{"formula": "alpha-LiFeO2-type LiInO2", "xc": "DFT (PBEsol)", "VRH shear modulus G [GPa]": 56.51, "E_Hill [GPa]": 143.0, "single-crystal elastic constant C11 [GPa]": 214.7, "single-crystal elastic constant C12 [GPa]": 123.2, "single-crystal elastic constant C13 [GPa]": 71.29}
{"formula": "AlBP2", "sg": "P-4m2", "xc": "DFT (PBEsol)", "VRH shear modulus G [GPa]": 74.87, "E_Hill [GPa]": 184.7, "single-crystal elastic constant C11 [GPa]": 224.4, "single-crystal elastic constant C12 [GPa]": 32.03, "single-crystal elastic constant C13 [GPa]": 74.20}